formula	space group	theory	remark	formation enthalpy [eV/atom]	expt.
cubic CaGeNa2	Fm-3m	OFR2	-	-0.1	-
cubic AlGeNi	F-43m	MACE-MPA-0 (machine-learned potential)	-	-0.4	-
tetragonal AlMo6Si	P4/mmm	PET-OMat-S (machine-learned potential)	-	0.0	-
tetragonal AgAuSc	P4/mmm	LAK	-	-0.5	-
Hf6ZrTiN2	P4/mmm	SevenNet-l3i5 (machine-learned potential)	-	-0.7	-
monoclinic AgSe3Sn2	C2/c	DFT-PBEsol	-	-0.3	-
rhombohedral F6InLi2Na	R3	DFT (r2SCAN)	-	-3.0	-
Ca3N2	R-3c	WC	doubtful: it includes the strain energy of another functional's geometry	-0.9	Ca3N2 (Ia-3): formation enthalpy -436 kJ/mol (298 K)
Ti2Cr2C3	C2/m	RPA@r2SCAN	-	-0.5	-
rhombohedral CuGa4Zn5	R-3m	DFT-PBEsol	-	0.0	-
tetragonal AsO5V	P4/nmm	rev-vdW-DF2	-	-1.8	-
monoclinic In4Lu	P21/m	DFT-PBEsol	-	-0.2	-